{"formula": "KFeIO6", "sg": "P312", "xc": "r²SCAN", "magnitude of the Fe spin magnetic moment with spin-orbit coupling [μ_B]": 1.67, "net spin moment μS from a spin-orbit calculation [μB per formula unit]": 2.00}
{"formula": "Ag3IrF7", "sg": "Cm", "xc": "r²SCAN", "magnitude of the Ir spin magnetic moment with spin-orbit coupling [μ_B]": 0.06, "net spin moment μS from a spin-orbit calculation [μB per formula unit]": 0.13}
{"formula": "SrGeIrO₆", "sg": "P-31c, #163", "xc": "r²SCAN", "magnitude of the Ir spin magnetic moment with spin-orbit coupling [μ_B]": 1.01, "magnitude of the O spin magnetic moment with spin-orbit coupling [μ_B]": 0.16}
{"formula": "Ba3Mn2IrO9", "sg": "R-3m", "xc": "r²SCAN", "magnitude of the Ir spin magnetic moment with spin-orbit coupling [μ_B]": 0.00}